Within r2SCAN + spin-orbit coupling, K6H2ICl3 in C2/m, #12 is found to have a valence-band spin splitting Δ_v of 0.00 meV, a valence-band spin-splitting strength α_v of 0.00 eV Å, a spin splitting of the conduction band of 0.00 meV and a conduction-band spin-splitting coefficient α of 0.00 eV Å. Ag3Bi7S12 in C2/m, #12 was studied in DFT-r2SCAN, where its nearest-neighbour Ag–S distance equals 2.54 Å and its nearest-neighbour Bi–S distance equals 2.60 Å. Within r2SCAN+rVV10, Rb2KLuCl6 in Fm-3m is found to have an atomic volume of 32.4 Å3/atom. orthorhombic SiAs2 was studied in r2SCAN+rVV10, where its a-axis hole effective mass equals 0.25 m0, its hole effective mass along [001] equals 0.85 m0 and its m_h* along b equals 1.1 m0. Pt2AuIn2 in P4/mbm was studied in DFT-r2SCAN, where its spectral width of the hyperbolic regime equals 0.00 eV and its mean imaginary dielectric constant ε₂ due to interband transitions at wavelengths of 800 to 2500 nm equals 29. PdAu6Sn in P-6m2, #187 was studied in DFT-r2SCAN, where its reflectance at a wavelength of 450 nm equals 57 %, its reflectance at a wavelength of 550 nm equals 68 %, its reflectance at a wavelength of 633 nm equals 70 % and its reflectance at a wavelength of 650 nm equals 70 %. TaW2Mo8 in C2/m, #12 was studied in DFT-r2SCAN, where its ħω_p (intraband, unscreened) equals 6.86 eV, its lowest principal unscreened plasma frequency equals 6.55 eV, its position of the lowest plasmon resonance equals 10.96 eV, its −Re(ε)/Im(ε) at a wavelength of 633 nm equals 0.02, its solar-weighted absorptance of an optically thick sample equals 35 % and its daylight transmission at 10 nm thickness equals 16 %. Within DFT-r2SCAN, SrIr12B6 in R-3m, #166 is found to have an average net Bader charge per Sr atom of 1.49 e, an average net Bader charge per Ir atom of -0.22 e and an average net Bader charge per B atom of 0.19 e. Within r2SCAN+rVV10, Ba2In2Bi2As in C2/m is found to have a ⟨V_Bader⟩(Ba) of 29.6 Å³, a ⟨V_Bader⟩(In) of 27.7 Å³, a ⟨V_Bader⟩(Bi) of 42.3 Å³ and a ⟨V_Bader⟩(As) of 34.3 Å³. ScGaAl in Pnma, #62 was studied in DFT-r2SCAN, where its DOS(E_F) equals 0.63 per eV per atom. Within DFT-r2SCAN, Ba2MgAl3Sn4 in P-4m2, #115 (remark: metallic, and in good metals electrons carry most of the heat) is found to have a bulk modulus divided by modulus of rigidity of 2.01, a longitudinal sound velocity of 3.88 km/s, a shear wave velocity of 2.12 km/s, a Debye velocity of 2.37 km/s, a θ_D of 232 K and a κ_ph,min of 0.49 W m-1 K-1. Within r2SCAN+rVV10, C20H10O18Sm2 in P-1, #2 is found to have a bulk modulus divided by modulus of rigidity of 2.63, a longitudinal sound velocity of 5.33 km/s, a shear wave velocity of 2.68 km/s, a Debye velocity of 3.00 km/s, a θ_D of 412 K and a κ_ph,min of 1.3 W m-1 K-1.